compound & case & theory & remark & pKa at 25 °C \\
\hline
reaction [Hf(C2H3O2)2(OH)2(H2O)2](aq) ⇌ [Hf(C2H3O2)2(OH)3(H2O)]⁻(aq) + H⁺(aq) & ligand, in any protonation state: acetate & ωB97M-V/C-PCM//B3LYP-D4 with no outer waters and a literature proton hydration energy & the same calculation in ωB97M-V/SMD missed its lab check & 4.5 \\